* triclinic C16H9NO2S (P-1, triclinic): r²SCAN+rVV10 nitrogen electric field gradient (V_zz) -8.07 ×10²¹ V/m², η_Q(N) 0.01, size of the N NMR quadrupolar coupling C_Q 3.99 MHz, highest N NQR frequency 3.00 MHz, sulfur electric field gradient (V_zz) 16.0 ×10²¹ V/m², η_Q(S) 0.59
* triclinic Y2Te5O13 (P-1, triclinic): r²SCAN+rVV10 m_e* at 13° from [01−1] 0.89 m₀, electron effective mass in a direction tilted 22 degrees from the a axis 1.5 m₀, m_e* at 21° from [1−1−1] 2.1 m₀
* orthorhombic BiF3: r2SCAN meta-GGA bismuth electric field gradient (V_zz) 8.17 ×10²¹ V/m², η_Q(Bi) 0.70, size of the Bi NMR quadrupolar coupling C_Q 83.4 MHz, highest Bi NQR frequency 13.3 MHz
* alpha-K2TaF7: r2SCAN meta-GGA calculated band gap E_g 6.39 eV
* monoclinic HfTiPd4 (C2/m, monoclinic): r2SCAN meta-GGA reflectance at 450 nm 49 %, reflectance at 550 nm 45 %, reflectance at 633 nm 43 %, reflectance at 650 nm 42 %
* rhombohedral MgFe2SnO6 (R3, rhombohedral): r²SCAN+U pressure coefficient of the band gap dE_g/dP 3.6 meV/GPa, calculated volumetric deformation potential of the energy gap -0.67 eV, calculated slope of the minimum direct gap vs. ln(V/V_0) -0.28 eV, fractional change in magnetic moment per fractional change in volume 0.10, incompressibility K 187 GPa
* orthorhombic V2Ru (Cmcm, orthorhombic): r2SCAN meta-GGA real part of the dielectric constant at a wavelength of 633 nm 7.3, ε_2 at 633 nm 38
* triclinic CdSn2F6·6H2O (P-1, triclinic): r²SCAN+rVV10 occupation n_4d per Cd atom 10, mean energy of the filled cadmium 4d states measured from the valence band edge -6.22 eV, occupation n_5s per Sn atom 1.7, mean energy of the filled tin 5s states measured from the valence band edge -2.73 eV, occupation n_5p per Sn atom 0.9, mean energy of the filled tin 5p states measured from the valence band edge -2.77 eV
* monoclinic K3AcBi2S6 (C2/m, monoclinic): r²SCAN+rVV10 shifted to the HSE06 gap refractive index in the long-wavelength limit 2.50, clamped-ion dielectric permittivity ε(∞) 6.23, real refractive index (589 nm) 2.70, double refraction at long wavelengths 0.177, 589 nm birefringence 0.238, Abbe number 9.5
* cubic Cs2HgSiCl6 (Fm-3m, cubic): r²SCAN+rVV10 shortest Si–Cl distance 2.23 Å, shortest Hg–Cl distance 3.12 Å, shortest Cs–Cl distance 3.81 Å
* Ba2TaO3N (Immm): r2SCAN meta-GGA m_e* along b 0.17 m₀, m_e* along a 0.28 m₀
* triclinic Y7Ta3O18 (P-1, triclinic): r2SCAN meta-GGA E_form -3.65 eV/atom
* RaGa2Sb2O7 (R32): HSE06 hybrid DFT calculated band gap E_g 4.43 eV
* hexahydroborite (Ca[B(OH)4]2·2H2O): HSE06 hybrid DFT calculated minimum direct band gap 7.52 eV, calculated band gap including spin-orbit coupling 7.52 eV
* tetragonal YScPdZn (P4mm, tetragonal): r2SCAN meta-GGA C_abs/V of a small sphere in water (400–700 nm) 26 μm²/μm³, C_abs/V of a small sphere in water (700–1350 nm) 6.3 μm²/μm³
* La5Al4Br4 (I4/mcm): r²SCAN+rVV10 aluminum electric field gradient (V_zz) 1.58 ×10²¹ V/m², η_Q(Al) 0.00, size of the Al NMR quadrupolar coupling C_Q 5.61 MHz, highest Al NQR frequency 1.68 MHz